{"compound": "bare Cu(111) surface", "system": "reaction SiC4H11* → C4H9* + SiH* + H* at a full inhibitor layer of butylsilane (bound by SiH3(nBu) → SiC4H11* + ½ H2; 6.1 per nm²), 1.48 nm² cell", "method": "transition-state theory on rev-vdW-DF2//r²SCAN+rVV10", "remark": "r2SCAN+rVV10 missed its lab check on layers' densities and losses; a higher saddle may lie on the way; a surface atom is also pulled from its site; with estimated vibrations", "Arrhenius activation energy of the forward reaction (250 °C) [eV]": 2.02, "log10 of the rate constant of the forward reaction in s⁻¹ (250 °C)": -6.6, "log10 of the forward rate per site in s⁻¹, ignoring the reverse reaction (250 °C)": -6.6}